Computed values

1. rhombohedral HfTi3N4 (R-3m, #166): r²SCAN G 189 GPa, E-modulus 464 GPa
2. rhombohedral PbP2S6 (R3, #146): r2SCAN+rVV10 G 14 GPa, E-modulus 35 GPa
3. Mn5Ti(PO4)6 (P21): r2SCAN+U G 43 GPa, E-modulus 100 GPa
4. tetragonal YIn(AsO4)2 (I-4m2, #119): r²SCAN G 60 GPa, E-modulus 157 GPa
5. Sr3Ni4Zn4 (Immm): r²SCAN G 23 GPa, E-modulus 62 GPa
6. monoclinic Li3FeAl2O6 (C2/m, #12): r2SCAN+U G 99 GPa, E-modulus 242 GPa
7. Rb2Zn(SO4)2·6H2O (P21/c): r2SCAN+U+rVV10 G 11 GPa, E-modulus 29 GPa
8. HgP (R-3m): r²SCAN G 14 GPa, E-modulus 36 GPa
9. monoclinic Ag2CdSiTeSe3 (Cm, #8): r2SCAN+rVV10 G 13 GPa, E-modulus 37 GPa
10. orthorhombic ZnAlON (Pca2_1, #29): r²SCAN G 82 GPa, E-modulus 213 GPa
11. orthorhombic RbOH (Cmc2_1, #36): r²SCAN G 13 GPa, E-modulus 33 GPa
12. tetragonal Ni6AlSi (P4/mmm, #123): r²SCAN G 113 GPa, E-modulus 290 GPa
13. rhombohedral Bi2Po3 (R-3m, #166): r2SCAN+rVV10 G 19 GPa, E-modulus 49 GPa
14. orthorhombic Cu2HgSe2S (Cmc2_1, #36): r²SCAN G 14 GPa, E-modulus 40.1 GPa
15. Hf6Co8Be15 (R3m): r²SCAN G 80 GPa, E-modulus 204 GPa
16. monoclinic Rh2Sn5 (C2/c, #15): r²SCAN G 39 GPa, E-modulus 103 GPa
17. monoclinic NbAs2 (C2/m, #12): r²SCAN G 97 GPa, E-modulus 235 GPa
18. triclinic LaNiO2(O2) (P-1, #2): r²SCAN G 39 GPa, E-modulus 103 GPa
19. cubic YNi2 (Fd-3m, #227): r²SCAN G 51 GPa, E-modulus 135 GPa
20. Na4CrO5 (I4): r2SCAN+U G 33 GPa, E-modulus 82 GPa
21. hexagonal ScMn6Sn6 (P6/mmm, #191): r²SCAN G 50 GPa, E-modulus 119 GPa
22. tetragonal Cu8Ga (I4/mmm, #139): r²SCAN G 52 GPa, E-modulus 141 GPa
23. triclinic Li2SbS3 (P-1, #2): r²SCAN G 10 GPa, E-modulus 25 GPa
24. trigonal BiInTe (P3m1, #156): r2SCAN+rVV10 G 12 GPa, E-modulus 32 GPa
25. LaAlSi2 (P-3m1): r²SCAN G 42 GPa, E-modulus 107 GPa
26. hexagonal Cs2Te2 (P6_3/mmc, #194): r²SCAN G 5 GPa, E-modulus 13 GPa
27. orthorhombic Ta4Mn3Os (Pmmm, #47): r²SCAN G 138 GPa, E-modulus 353 GPa
28. tetragonal FeSbO4 (I4_1md, #109): r2SCAN+U G 103 GPa, E-modulus 265 GPa
29. rock-salt SnSe (Fm-3m, #225): r²SCAN G 32 GPa, E-modulus 80 GPa [measured: SnSe (Pnma): Young's modulus 26.4 GPa (ultrasonic pulse echo); SnSe (α, Pnma): shear modulus 16 GPa]
30. o-SiP: r2SCAN+rVV10 G 25 GPa, E-modulus 61 GPa
31. cubic W3Re (Fm-3m, #225): r²SCAN G 168 GPa, E-modulus 432 GPa
32. B4C (Cm): r2SCAN+rVV10 G 212 GPa, E-modulus 494 GPa [measured: B4C (R-3m): shear modulus 188 GPa (ceramic, hot pressed, 21.7 wt% C); B4C (rhombohedral, R-3m): Young's modulus 448 GPa]